Simulation summary

With r2SCAN on r2SCAN+rVV10 geometries, we obtain for a C atom (bonded to 2 H and 2 C; one of 2 alike) of intact adsorbed BuNH2 on hydroxylated anatase TiO₂(001) surface (4.7 terminal OH/nm²) (coverage 0.78 per nm²) (remark: the real surface's full reconstruction is left out; at best metastable, as a reacted form is lower) a Bader charge of C (ground state) of 0.07 e, a Bader charge of C (with the core hole, counting its charge) of -1.08 e, an adsorbate's gain of Bader electrons with the core hole (which overstates the charge transfer) of 0.08 and a range of the initial-state C 1s shifts over the like atoms (highest less lowest) of 0.15 eV.

With HSE06, we obtain for Cl on O's site next to F on O's site in monoclinic ZrO2 in P21/c (charge +1, spin 1/2, on the O site with 3 Zr at a mean 2.09 Å and the O site with 3 Zr at a mean 2.09 Å, about C1 symmetry, nucleus: Cl with 3 Zr at 2.45 to 2.64 Å, 1 F at 2.61 Å and 3 O at 2.69 to 2.79 Å, part of the defect, 2.45 Å from the atom with the most spin) (remark: the isotropic part lacks core polarization; in a test radical the isotropic part was over 25% off the all-electron value) a principal ³⁵Cl hyperfine value (smallest in size) of -0.81 MHz, a principal ³⁵Cl hyperfine value (middle in size) of -3.10 MHz and a principal ³⁵Cl hyperfine value (largest in size) of -4.54 MHz.

With RPBE on r2SCAN geometries, we obtain for a recoiling Al atom in Al2O3 (corundum structure, bonded to 6 O, 190-atom cell at 0 K, kicked along [0.22 -0.47 0.25 1], 41° from pointing at a bonded neighbour, on a line that passes 0.7 Å from the Al atom 2.6 Å ahead, one trajectory after a recoil of 39.1 eV) (remark: not checked against measurements) a potential energy over the perfect crystal's (at the trajectory's highest frame) of 25.42 eV.

With transition-state theory with Eckart tunneling on PBE0-D3(BJ)//ωB97X-D3(BJ), we obtain for the ligand-exchange pathway from W(CH₃)₆ + Si₂H₆ to WH(CH₃)₅ + CH₃SiH₂SiH₃ in the gas phase (remark: not checked against measurements) a log10 of the rate constant in cm³ molecule⁻¹ s⁻¹ (100 °C, high-pressure limit) of -23.3, a log10 of the rate constant in cm³ molecule⁻¹ s⁻¹ (200 °C, high-pressure limit) of -21.8, a log10 of the rate constant in cm³ molecule⁻¹ s⁻¹ (300 °C, high-pressure limit) of -20.8 and a log10 of the rate constant in cm³ molecule⁻¹ s⁻¹ (400 °C, high-pressure limit) of -20.0.

Calculations on Pt hopping between interstitial positions in A-type La₂O₃ (path: the lowest for long-range travel within one plane, charge +2) with HSE06 (remark: a rival form or path lies close; not checked against measurements) yield a migration volume (positive if pressure raises the barrier) of 2.1 Å³, a slope of the migration barrier with tensile biaxial strain in the (001) plane of 14 meV/%, a slope of the migration barrier with tensile strain under uniaxial stress along [100] (minimum over orientations) of -30 meV/% and a slope of the migration barrier with tensile strain under uniaxial stress along [100] (maximum over orientations) of 53 meV/%.

Calculations on Sb on Al's site in rhombohedral LaAlO3 in R-3c (net spin 0 μB at charge +2 and 1 μB at charge +1) with HSE06 + one-dimensional multiphonon theory (remark: one charge is never the lowest (negative U); from an extrapolated curve; other routes probably dominate; such values missed their lab check badly, and real capture can be far faster) yield a direct multiphonon capture cross-section at 300 K (electron capture at charge +2) of 4.9e-20 cm², a direct multiphonon capture cross-section at 150 K (electron capture at charge +2) of 3.2e-20 cm², a direct multiphonon capture cross-section at 450 K (electron capture at charge +2) of 1e-19 cm², a direct multiphonon capture coefficient at 300 K (electron capture at charge +2) of 7.6e-13 cm³/s and an activation energy of the capture cross-section near 300 K (electron capture at charge +2) of 0.04 eV.

With r2SCAN on HSE06 geometries, we obtain for Al on B's site next to C on B's site in h-BN in P63/mmc (at the measured lattice, charge 0, spin 1/2, about C1 symmetry, nucleus: B with 3 N at 1.43 to 1.44 Å, 2.47 Å from the atom with the most spin) a quadrupole coupling eQVzz/h of ¹¹B of 3.53 MHz and a net spin on the atom (in its Voronoi cell) of 0.034 electrons.

Calculations on the gas-phase ligand exchange Pt(acac)2 + SiH2I2 → Pt(acac)I + SiH2IOC(CH3)(CHC(CH3)(O)) (acac: acetylacetonate) with r2SCAN-D4//ωB97X-D3(BJ) (remark: not checked against measurements) yield a reaction enthalpy at 298 K of 98.0 kJ/mol.

Calculations on a bilayer of ZrSSe (Se-Zr-S from the bottom) on ZrSSe (S-Zr-Se from the bottom) in AbC AcB stacking (sites lettered from the bottom, anions in capitals) with rev-vdW-DF2 (remark: not checked against measurements) yield a valence band maximum relative to the vacuum above of -5.890 eV and a conduction band minimum relative to the vacuum above of -5.337 eV.

With ωB97M-V/SMD//B3LYP-D4, we obtain for the aqueous WO₂(OH)-OWO₂OH + H₂PO₄⁻ reaction (W–O cleavage, WO₃ cluster model) (3 further explicit waters, etchant at 1 mol/L, a path on which the metal first binds the new group) (remark: this method missed its lab check; includes the metal's uptake of water; the metal may hold too few waters; forms with a further bridge, which can be much lower, were left out) a Gibbs energy of the reactant complex relative to the separated reactants (25 °C) of -54.4 kJ/mol, a Gibbs energy of the first transition state relative to the separated reactants (W-O forms, 25 °C) of -44.7 kJ/mol, a Gibbs energy of the first intermediate relative to the separated reactants (with the bond whole and a new group other than water on the metal, 25 °C) of -70.5 kJ/mol, a Gibbs energy of the second transition state relative to the separated reactants (W-O forms, 25 °C) of -53.4 kJ/mol, a Gibbs energy of the second intermediate relative to the separated reactants (with the bond whole and a new group other than water on the metal, 25 °C) of -72.0 kJ/mol and a Gibbs energy of the third transition state relative to the separated reactants (W-O breaks, 25 °C) of -35.4 kJ/mol.

Calculations on a free-standing (0001) film of 7 cation layers cut from wurtzite (P63mc) ZnO (2×2 cell, with 2 × (OH⁻ added on the positive face and H⁺ added on the negative face), doped with 1 In for Zn and 1 N for O per 36 Å² cell, dopants in the outermost cation layer at the polarization's positive face) with one-shot HSE06 on r2SCAN+rVV10 orbitals and geometries (remark: not checked against measurements; sensitive to the arrangement of H; the k-mesh can miss a band edge) yield an ionisation energy (polarization's positive face) of 6.35 eV, an ionisation energy (polarization's negative face) of 5.40 eV, an electron affinity (polarization's positive face) of 4.10 eV, an electron affinity (polarization's negative face) of 3.16 eV and a calculated band gap (counting any surface states) of 2.25 eV.

Calculations on a Co atom (bonded to 3 C and Co, and to Rh of the surface) of intact adsorbed dicobalt hexacarbonyl tert-butylacetylene on adsorbate-free Rh(111) (coverage 1.01 per nm²) with r2SCAN ΔSCF on r2SCAN+rVV10 geometries (remark: its lab check passed, but had no case like this; partly dissociated, with a bond stretched by over 18%; its calibration, in a metal, may not carry over; at best metastable, as a reacted form is lower; less sure for a transition metal in a compound) yield a core-level Co 2p3/2 binding energy (from the Fermi level, calibrated to one measured line) of 778.68 eV.

Calculations on a C atom (bonded to 3 H and C; 3.2 Å above the adsorbate-free surface's top heavy atom; one of 5 alike) of intact adsorbed W(NtBu)2(NMe2)2 on pristine C54 TiSi₂(001) (coverage 0.64 per nm²) with PBEsol ΔSCF on r2SCAN+rVV10 geometries (remark: its lab check passed, but had no case like this; the thin slab distorts; the surface is metastable, as it has a lower form; partly dissociated, with a bond stretched by over 18%; a bond of the surface opens) yield a core-level C 1s binding energy (from the Fermi level, calibrated to one measured line) of 284.45 eV.

With transition-state theory on rev-vdW-DF2//r2SCAN+rVV10, we obtain for the reaction GaCl3(g) → GaCl2* + Cl* (dissociative adsorption; GaCl2 goes to the P atom and Cl to the Ga atom) at two bonded surface atoms (bare Ga and bare P) on clean (110)-oriented GaP surface (1.25 nm² cell) (remark: r2SCAN+rVV10 missed its lab check on barriers) a log10 of the rate constant of crossing the barrier in s⁻¹ (from the adsorbed state, 400 °C) of 7.4, a log10 of the rate constant of crossing the barrier in s⁻¹ (from the adsorbed state, 550 °C) of 8.5 and a log10 of the rate constant of crossing the barrier in s⁻¹ (from the adsorbed state, 700 °C) of 9.2.

Calculations on the band of the symmetric stretch of H bonded to two Si (one mode per cell) at the reacting site after the step Si2H5* → SiH* + SiH4(g) (at two bonded surface atoms (Si-Si2H5 and Si-H)) on H-terminated Si(110) (apart from the reaction site) (1.3 nm² cell) with rev-vdW-DF2 (remark: not checked against measurements; the product may have lower forms) yield an infrared intensity (per cell, field normal to the surface) of 1.2 km/mol.

Calculations on Mn-doped InGaZnO₄ (R3m, 11.1% of Zn sites substituted, 1.4×10²¹ cm⁻³) (crystal with Ga and Zn in separate layers, periodic array of neutral dopants, at the undoped r2SCAN lattice, no spin-orbit coupling) with LAK on r2SCAN geometries (remark: not checked against measurements; the valence band edge is ill-defined) yield a calculated mean energy of the second-lowest majority-spin Mn d level in the gap (above the valence band edge) of 1.25 eV, a calculated bottom of the second-lowest majority-spin Mn d level in the gap (above the valence band edge) of 1.22 eV, a calculated top of the second-lowest majority-spin Mn d level in the gap (above the valence band edge) of 1.31 eV, a filling of the second-lowest majority-spin Mn d level in the gap of 100 % and a share on Mn of the second-lowest majority-spin Mn d level in the gap of 70 %.

With rev-vdW-DF2, we obtain for an ordered monolayer of the thiol C6H6S (R-SH → RS* + H*, R = phenyl, H* on a surface anion) on unmodified GaN (101̄0) surface (2.43 molecules per nm², 2 per cell) (remark: this kind of calculation missed its lab check; such tilts were far too large) a mean tilt of the tails from the surface normal of 74.5 degrees.

With HSE06 on r2SCAN geometries, we obtain for an O atom (bonded to 4 In; 3.86 Å from the defect) at interstitial H (charge +1; as a hydroxyl; nearest metals In at 2.5 Å, Ga at 2.5 Å, Zn at 2.9 Å, In at 2.9 Å and In at 3.1 Å) in amorphous indium gallium zinc oxide with an atomic ratio of In:Ga:Zn = 5:1:3 (remark: such values missed their lab check; a learned potential made the glass; includes a lasting rearrangement of the glass) a quadrupole coupling C_Q of ¹⁷O of 1.20 MHz.

With ωB97M-V//ωB97X-D3(BJ), we obtain for the gas-phase dissociative ionization e⁻ + Cr(C6H6)(CO)3 → Cr(CO)3 + C6H6⁺ + 2 e⁻ (remark: not checked against measurements; the double hybrid and the other functionals disagree; a ground state's spin is unsure) a thermochemical threshold energy at 0 K of 11.76 eV.

With optB88-vdW//rev-vdW-DF2, we obtain for atomic N adsorbed on Ru(0001) precovered with 5.9 CH3 per nm² (1.02 nm² cell) (remark: the same calculation in rev-vdW-DF2 missed its lab check on clean surfaces) a formation energy (against NH3(g) and H2(g)) of -0.30 eV and a change in adsorption energy from the clean surface (positive if weaker) of 0.08 eV.

Calculations on Pd substituting for Mo at a ⟨100⟩ edge dislocation in Mo in No. 229 (Burgers vector ⟨100⟩, line along ⟨011⟩, glide plane (011), one defect per 8.9 Å of line) with PBEsol (remark: the same calculation in r2SCAN missed its lab check in other metals) yield a binding energy to the dislocation (positive if they attract) of 1.28 eV.

Calculations on a defect pair of La on the Hf site and Ta on the Hf site in o-HfO₂ in No. 29 (in its lowest form at each charge) with HSE06 (remark: not checked against measurements) yield a relaxation volume (charge -3, Fermi level at the valence band top) of 17.8 Å³ and a relaxation volume (charge -3, Fermi level at the conduction band bottom) of 13.6 Å³.

Calculations on 3C-SiC (F-43m) with V on 6.25% of the Si sites (3.0×10²¹ cm⁻³) (periodic array of neutral dopants, at the undoped r2SCAN lattice, site symmetry -42m, no spin-orbit coupling) with HSE06 on r2SCAN geometries (remark: not checked against measurements) yield a calculated band gap of the undoped host of 2.223 eV.

With r²SCAN, we obtain for an excess Ir atom in non-crystalline Y₂O₃ (charge +1, mean over cells' lowest sites) (remark: this method missed its lab check; a learned potential made the glass) a distance from Ir to its nearest atom of 2.01 Å.

With r2SCAN with HSE06 band edges, we obtain for Re on the Mg site in MgZn₇Se₈ in No. 216 (an ordered alloy) (remark: a further charge may be stable) a lowest stable charge of 0.00 e.

With TASK, we obtain for substitutional tungsten (W_Zn) near the interface in an amorphous Al₂O₃-on-InGaZn₄O₇ stack, both layers amorphous (6.9 Å into the amorphous InGaZn4O7 from interface 1) (remark: one site in one model; shallow levels aren't counted) a stable charge across the gap of amorphous InGaZn4O7 of 4 e.

Calculations on an H atom (neighbours Ga at 1.58 Å (which has 3 O), Ga at 1.99 Å (3 O); nearest O at 2.66 and 2.67 Å) at an O vacancy holding one H (charge 0; as H on metal; the missing O was bonded to 2 Ga and 1 Zn; nearest metals Ga at 1.7 Å, Ga at 1.9 Å, Zn at 2.6 Å, Ga at 3.0 Å and Ga at 3.2 Å) in amorphous In-Ga-Zn oxide (In:Ga:Zn = 1:2:1) with LAK on r2SCAN geometries (remark: not checked against measurements; a learned potential made the glass; it may ionize in a larger cell; this form is never the stable one in HSE06) yield an isotropic ¹H hyperfine coupling of 14.4 MHz, a principal ¹H hyperfine value (smallest in size) of 4.2 MHz, a principal ¹H hyperfine value (middle in size) of 4.4 MHz and a principal ¹H hyperfine value (largest in size) of 34.6 MHz.

With HISS, we obtain for an H atom in an interstitial position near the boundary between orthorhombic HfO₂(100) and amorphous SiO₂ (1.0 Å into the amorphous SiO2 from interface 2, bonded to 1 O at charge +1, bonded to 1 Hf + 1 Si at charge -1) (remark: one site in one model; shallow levels aren't counted) a stable charge with the Fermi level at the VBM of orthorhombic HfO2 of 1 e and a stable charge with the Fermi level at the CBM of orthorhombic HfO2 of -1 e.

With r2SCAN+rVV10//rev-vdW-DF2, we obtain for AlH₂(CH₂CHCH₂)/NiAl(100) (Al-terminated) (remark: the same calculation in rev-vdW-DF2 missed its lab check; some starts fell apart, so it may be short-lived) an adsorption energy (negative if bound) of -3.58 eV and a formation energy (against Al(s), CH4(g) and H2(g)) of 0.93 eV.

Calculations on randomly distributed W_Al substitutional defects in Al in No. 225 (2.9 per 100 lattice sites) with LDA on PBEsol geometries yield a density of states at the Fermi level of 0.40 states/(eV atom).

Calculations on SiH(CH₃)₃(ads) → Si(CH₃)₃(ads) + H(ads) on the Ni(111) surface with rev-vdW-DF2 (remark: not checked against measurements) yield a reaction energy (each species adsorbed separately) of -1.09 eV.

Calculations on a lone titanium adatom on monolayer MoTe₂ with transition-state theory on rev-vdW-DF2 with r2SCAN+rVV10's prefactor (remark: the same calculation in r2SCAN+rVV10 missed its lab check on barriers; a closer site of lower spin may have been missed) yield a rate per path of hopping in the easiest direction (25 °C) of 100000 s⁻¹, a rate per path of hopping in the easiest direction (100 °C) of 3.6e+06 s⁻¹, a rate per path of hopping in the easiest direction (250 °C) of 2.1e+08 s⁻¹ and a rate per path of hopping in the easiest direction (400 °C) of 2.1e+09 s⁻¹.